DFT results

With r²SCAN, we obtain for the (010) surface of ordered Sn0.5Ge0.5Se0.5Te0.5 in R3m (8.3 Å film) an EA of 4.01 eV.

With BEEF-vdW, we obtain for a thin (100)-oriented layer of V3Rh7 (about 13 Å thick ({110} on the underlying cubic axes)) a work function φ of 4.42 eV.

Calculations on a neutral silicon vacancy defect in BaCoSi in P4/nmm (24-atom cell) with r²SCAN (remark: doubtful) yield a total magnetic moment per cell of 4.179 μB.

With SOGGA, we obtain for cadmium replacing silver in AgAl6 in R-3m (1 in 4) a substitution energy E_sub of 0.48 eV.

With HSE, we obtain for the (100) surface of Nb6NiCu in I4/mmm (9.3 Å film) a theoretical Eg of 0.00 eV.

With r²SCAN, we obtain for silicon replacing arsenic (site 1 of 2) in ordered In0.4Al0.6P0.2As0.8 in I-4m2 (1 in 12) a substitution energy E_sub of 2.11 eV.

Calculations on MgMoF6 in C2/m with PBE0 yield a theoretical largest Eg near the Fermi energy of 3.317 eV, a theoretical HOMO-LUMO energy gap ΔEHL of 3.030 eV and a max. atomic spin moment ms of 1.278 μB.

With HSE, we obtain for strontium replacing yttrium in ordered YSc0.5Al0.5N2 in C2/m (1 in 8) a theoretical largest Eg near the Fermi energy of 1.542 eV and a theoretical HOMO-LUMO energy gap ΔEHL of 0.000 eV.